C₇H₅Br₂NO₂ (P-1, no. 2), +1% [010] uniaxial strain
functional: r2SCAN+D3(BJ)
first-shell Br bond distance (max.): 1.898 Å
average lateral strain: -0.239 %

O₂BrF (Cc, no. 9), at p = 1 GPa
functional: HSE06+D3
first-shell Br bond distance (max.): 1.597 Å
volumetric strain: -7.771 %

UO₂Br (Cmcm, no. 63), +1.6% [100] uniaxial strain
functional: rVV10
first-shell Br bond distance (max.): 3.059 Å
average lateral strain: -0.247 %